Calculated properties

r2SCAN run on trigonal Ir2CoPdSi2 in P3m1, (0001) biaxial strain, ε = -1% finished: net magnetic moment = 0.2 μB per atom
r2SCAN run on orthorhombic Ir3WO8 in Immm finished: formation energy = -1.3 eV per atom
PBEsol+DMFT run on cubic Ba2LaCoO6 in Fm-3m finished: largest lasting moment of a d shell in the paramagnet = 1.946 μB, largest instantaneous moment of a d shell = 2.309 μB
r2SCAN run on SrOsF6 in R-3 (remark: doubtful: the run may have ended in a false, metastable or unconverged electronic or spin state) finished: lowest optical phonon at the zone centre (negative if imaginary) = -897.2 cm⁻¹
MACE-MPA-0 (machine-learned potential) run on tetragonal V2ZrCo3 in P4/mmm (remark: without LO-TO splitting) finished: highest zone-center phonon frequency = 213 cm⁻¹
Stillinger-Weber (force field) run on tetragonal Zn5SeTe4 in I-4m2 (remark: without LO-TO splitting) finished: highest zone-center phonon frequency = 304 cm⁻¹
N12 run on SrZrTeO6 in P312 finished: formation energy = -2.3 eV per atom
rev-vdW-DF2 run on CO2 in Pa-3, -1.5% uniaxial strain along [110] finished: energy relative to the unstrained cell = 0.332 meV/atom, uniaxial stress, positive in tension = -0.213 GPa
PET-OMat-S (machine-learned potential) run on tetragonal FeIr2Ga3 in P4/mmm (remark: without LO-TO splitting) finished: highest zone-center phonon frequency = 258 cm⁻¹
LDA run on tetragonal TiMnS8 in P422 finished: density of states within about 0.2 eV of the Fermi level = 0.296 states/eV per atom, shear modulus (Hill average) = 51.63 GPa, Young's modulus (Hill average) = 128.7 GPa, elastic constant C11 = 190.1 GPa, elastic constant C12 = 53.82 GPa, elastic constant C13 = 21.91 GPa
PBEsol run on orthorhombic Cu4Hg2SiGeS8 in Amm2 finished: formation energy = -0.4 eV per atom
r2SCAN run on hexagonal AlPO4 in P6422, (0001) biaxial strain, ε = +2% finished: lattice constant a = 5.217 Å, lattice constant c = 10.97 Å, density = 2.350 g/cm³, mean distance to the nearest neighbour = 1.559 Å, shortest distance from Al to its first shell of neighbours = 1.737 Å, longest distance from Al to its first shell of neighbours = 1.737 Å [observed: unstrained AlPO4 (berlinite, P3121): density 2.57 g/cm³; unstrained AlPO4 (high-quartz, P6422): a = 5.029, c = 11.05 Å (high-temperature form)]
r2SCAN run on tetragonal Fe2Rh5Pt in I4/mmm (remark: doubtful: it includes the strain energy of another functional's geometry) finished: formation energy = -0.1 eV per atom
PBEsol run on monoclinic W2S in C2/m finished: calculated band gap = 0.0 eV
MACE-MPA-0 (machine-learned potential) run on tetragonal TaZnTl2 in P4/mmm (remark: without LO-TO splitting) finished: highest zone-center phonon frequency = 141 cm⁻¹
r2SCAN run on monoclinic CdBi2O4 in C2/m finished: formation energy = -1.2 eV per atom